First-principles data

Formula	Symmetry	Case	Functional	Remark	Result
beta-Si3N4	P63/m	Sn on Si's site, charge -1, spin 1/2, about Cs symmetry, nucleus: N with 3 Si at 1.74 to 1.77 Å, 3.03 Å from the atom with the most spin	DD-PBE0 on HSE06 geometries	this charge is never the stable one	isotropic ¹⁴N hfcc 3.71 MHz; ¹⁴N dipolar HFCC A_dip (A∥ = A_iso + 2A_dip) 1.17 MHz; ¹⁴N nuclear quadrupole coupling constant -2.48 MHz; spin density integrated over the atom's Voronoi cell 0.047 electrons
wurtzite AlN	P63mc	interstitial N, charge +2, spin 1/2, about C1 symmetry, nucleus: N with 4 Al at 1.82 to 1.91 Å, 3.64 Å from the atom with the most spin	HSE06	-	isotropic ¹⁴N hfcc 5.06 MHz; ¹⁴N dipolar HFCC A_dip (A∥ = A_iso + 2A_dip) 1.53 MHz; ¹⁴N nuclear quadrupole coupling constant -0.45 MHz; EFG asymmetry parameter η 0.53; spin density integrated over the atom's Voronoi cell 0.026 electrons; net s-electron spin within the atom's projector augmented-wave sphere 0.002 electrons
wurtzite GaN	P63mc	Ge on Ga's site next to a vacancy of Ga, charge +1, spin 3/2, about C1 symmetry, nucleus: N with 3 Ga at 1.92 to 1.94 Å, 3.6 Å from the atom with the most spin, mean of 2 alike	PBEsol on HSE06 geometries	the ground state is unsure	isotropic ¹⁴N hfcc 8.17 MHz; ¹⁴N dipolar HFCC A_dip (A∥ = A_iso + 2A_dip) 10.2 MHz; ¹⁴N nuclear quadrupole coupling constant 2.75 MHz; spin density integrated over the atom's Voronoi cell 0.690 electrons
Si2N2O	Cmc21	Sb on Si's site, charge 0, spin 1/2, about C1 symmetry, nucleus: N with 2 Si at 1.69 Å and 1 Sb at 2.02 Å, 2.02 Å from the atom with the most spin	PBEsol on HSE06 geometries	-	isotropic ¹⁴N hfcc 47.0 MHz; ¹⁴N dipolar HFCC A_dip (A∥ = A_iso + 2A_dip) 11.0 MHz; ¹⁴N nuclear quadrupole coupling constant -2.15 MHz; spin density integrated over the atom's Voronoi cell 0.215 electrons